Computed values

| crystal | space group | case | theory | remark | result |
|---|---|---|---|---|---|
| tetragonal GaIn₂N₇Sc₄ | I4mm | +2.4% uniaxial strain along [001] | PET-OMAD-S (machine-learned potential) | - | volume 11.5 Å3/atom |
| monoclinic ordered LaTa₀.₅Nb₀.₅O₄ | C2 | -1.6% biaxial strain in the (100) plane | hybrid DFT (HSE06) | - | volume 13.5 Å3/atom |
| tetragonal AlFe₂S₂ | I4/mmm | - | hybrid DFT (HSE06) | - | density of states N(E) averaged over approximately E_F ± 0.2 eV 0.179 states/eV per atom |
| tetragonal CoGeMn | I4mm | - | SevenNet-l3i5 (machine-learned potential) | doubtful: it relaxed to a cell whose proportions differ from the given one's by over 8% | elastic constant C44 82.88 GPa; Poisson's ratio from the Hill-averaged bulk and shear moduli 0.335; polycrystalline longitudinal elastic wave velocity v_l 4.734 km/s; transverse elastic wave velocity in the polycrystal 2.360 km/s; Debye temperature derived from elastic moduli 338.9 K |
| orthorhombic Ag₃CdLaSi₂ | Amm2 | on the lattice of LaCuAg3Si2 | DFT-PBEsol | - | average nearest-neighbor distance 2.547 Å; average distance from the Cd site to its 2 nearest neighbors 2.588 Å |
| tetragonal AsLa₄S₇ | P-4m2 | - | DFT (r2SCAN) | - | lattice constant a 4.034 Å; c-axis lattice parameter 16.98 Å; theoretical density 5.138 g/cm3; average nearest-neighbor distance 2.915 Å |
| rhombohedral AgCu₅ | R32 | - | PET-OMat-S (machine-learned potential) | without LO-TO splitting | highest Γ-point phonon frequency 230 cm⁻¹ |
| orthorhombic Cu₅Ir₃Rh | Imm2 | - | DFT (r2SCAN) | - | calculated band gap 0.00 eV |
| BaCa2Zn2CdSn | R3m | - | PET-OMAD-S (machine-learned potential) | - | lowest zone-centre optic mode frequency (negative when imaginary) 38.74 cm⁻¹ |
| tetragonal GaIn₂STe₂ | P4mm | at 4 GPa | rev-vdW-DF2 | - | calculated band gap 0.00 eV |
| monoclinic P₂Pd₈Sb | C2/m | - | DFT-PBEsol | - | lowest zone-centre optic mode frequency (negative when imaginary) 49.51 cm⁻¹ |
| tetragonal carbon bisulfide | P4₂/mnm | - | r2SCAN+rVV10 | doubtful | hole conductivity effective mass (directional harmonic mean) 1.189 m_e |
| La2FeIr4Pb3 | P-4m2 | - | PET-OMat-S (machine-learned potential) | without LO-TO splitting | highest Γ-point phonon frequency 179 cm⁻¹ |
| orthorhombic Ag₃PSe₄ | Pmn2₁ | -1.5% biaxial strain in the (001) plane | DFT (r2SCAN) | - | average electron effective mass 0.18 m_e |
| orthorhombic CaN₆ | Fddd | - | DFT (LDA) | - | calculated minimum vertical band gap 3.403 eV |
| monoclinic ordered Ga₀.₅Al₀.₅Bi | Cm | - | DFT-PBEsol | - | reflectivity at 589 nm 41.30 %; index of refraction n for 589 nm light 3.629; 589 nm extinction coefficient 1.817; index of refraction n for 193 nm light 0.699; 193 nm extinction coefficient 2.001 |